Computed values

Crystal & System & Method & Remark & Result \\
\hline
bare cobalt(0001) & acetylacetone (enol) adsorbed, 10 Pa gas pressure, 0.84 nm² cell & transition-state theory on rev-vdW-DF2//r2SCAN+rVV10 & this method missed its lab check on desorption & log10 of the equilibrium fractional coverage by the intact molecule, ignoring reactions (250 °C) -5.3 \\
ceria (CeO2) & substitutional In on the Ce site (InCe) & r2SCAN with HSE06 band edges & r2SCAN misplaces the host's 4f levels; may be too deep; the host's gap may be too narrow; the carriers probably lie mostly on the host's atoms; this method missed its lab check & transition level above valence band (+2/+1) 0.83 eV; transition level below conduction band (+2/+1) 2.80 eV; transition level above valence band (+1/-1) 1.16 eV; transition level below conduction band (+1/-1) 2.46 eV \\
gas-phase dissociative ionization e⁻ + InMe3(NCMe) → InMe3 + MeCN⁺ + 2 e⁻ & NCMe: acetonitrile & B2GP-PLYP-D3(BJ)//ωB97X-D3(BJ) & not checked against measurements & thermochemical threshold energy at 0 K 12.55 eV \\
elementary step Al(CH3)Cl* + * → Al(CH3)* + Cl* on θ-CuAl2(001) with Al termination & - & harmonic transition-state theory on optB88-vdW//rev-vdW-DF2 & the same calculation in rev-vdW-DF2 missed its lab check on barriers & log10 of the forward rate constant in s⁻¹ (200 °C) 8.4; log10 of the forward rate constant in s⁻¹ (300 °C) 9.2; log10 of the forward rate constant in s⁻¹ (400 °C) 9.8; log10 of the backward rate constant in s⁻¹ (300 °C, per site at unit coverages) 11.1 \\
180° polarization domain wall on the (010) plane of orthorhombic ZrO2 (space group No. 29, Pca2_1) & +2% biaxial strain ⊥ polar axis, tetragonal motif kept, polar layers shifted half a cell & HSE06 on r2SCAN+rVV10 geometries & not checked against measurements & calculated band gap (of a single domain, on the supercell's k-mesh) 5.52 eV; calculated band gap (with the walls, on the supercell's k-mesh) 5.52 eV; valence band edge relative to a single domain's 0.01 eV; conduction band edge relative to a single domain's 0.01 eV \\
MoF3 adsorbed on Mo(111) & - & r2SCAN+rVV10//rev-vdW-DF2 & the same calculation in rev-vdW-DF2 missed its lab check on binding energies & harmonic free energy of adsorption at 10 Pa (200 °C) -4.88 eV; harmonic free energy of adsorption at 10 Pa (300 °C) -4.60 eV; harmonic free energy of adsorption at 10 Pa (400 °C) -4.32 eV \\
α-cristobalite SiO2(101) with 4.9 single silanols per nm² & Ga atom (in C2H6GaO; bonded to O and C, and to 2 O of the surface) of the adsorbed product of the step O-GaEt2* + H2O → O-GaEt(OH)* + C2H6 (earlier: GaEt3 binds at O-H and loses Et as C2H6), coverage 0.61 per nm² & r2SCAN on r2SCAN+rVV10 geometries & the product may have lower forms & Bader charge of Ga (ground state) 1.67 e; Bader charge of Ga (with the core hole, counting its charge) 2.02 e; adsorbate's gain of Bader electrons with the core hole (which overstates the charge transfer) 0.24 \\
amorphous indium gallium oxide with an atomic In:Ga ratio of 1:5 & O atom (bonded to 1 In and 2 Ga at 1.84 to 2.21 Å), quenched, defect-free, sample ID 2 & LAK on r2SCAN geometries & such values missed their lab check; a learned potential made the glass & quadrupole coupling C_Q of ¹⁷O 5.18 MHz \\
clean (0001) surface of Ru & reaction HfCl4 → HfCl3* + Cl* (dissociative adsorption), 1.01 nm² simulation cell & r2SCAN+rVV10 & - & zero-point correction to the activation barrier (from the adsorbed state) -0.01 eV; zero-point correction to the transition-state energy (relative to the separated reactants) 0.01 eV; zero-point correction to the adsorption energy before reaction 0.02 eV; zero-point correction to the reaction energy (from the separated reactants to the product) 0.02 eV \\
amorphous InGaZnO_x (In/Ga/Zn molar ratio 5/1/6) & In atom (neighbours O at 2.05, 2.06, 2.07 and 2.10 Å; nearest metal Ga at 3.16 Å; 2.16 Å from the defect) at an O vacancy (charge +1; the missing O was bonded to 2 In and 2 Zn; nearest metals In at 2.0 Å, Zn at 2.1 Å, In at 2.2 Å, Zn at 2.6 Å and Ga at 3.6 Å) & LAK on r2SCAN geometries & not checked against measurements; a learned potential made the glass; the isotropic part lacks core polarization; this form is never the stable one in HSE06 & isotropic ¹¹⁵In hyperfine coupling 195 MHz; principal ¹¹⁵In hyperfine value (smallest in size) 185 MHz; principal ¹¹⁵In hyperfine value (middle in size) 186 MHz; principal ¹¹⁵In hyperfine value (largest in size) 213 MHz \\
c-In2O3 & complex of an In monovacancy and an O monovacancy (VIn–VO), charge 0, spin 1/2, on the In site with 6 O at a mean 2.19 Å, about C1 symmetry, nucleus: In with 6 O at 2.13 to 2.24 Å, 4.74 Å from the atom with the most spin & r2SCAN on HSE06 geometries & this charge is never the stable one & quadrupole coupling eQVzz/h of ¹¹⁵In -84.2 MHz; net spin on the atom (in its Voronoi cell) 0.001 electrons \\
otherwise H-covered Si(001)-2×1, with its top layer of Ge & band of the scissor of BH2 bonded to two Ge (one mode per cell) at the reacting site after the step B2H6(g) → BH3* + BH3(g) (at the two atoms of one dimer (bare Ge and bare Ge)), slab model with a cell area of 2.4 nm² & PBEsol & not checked against measurements; the product may have lower forms & infrared intensity (per cell, field normal to the surface) 15 km/mol \\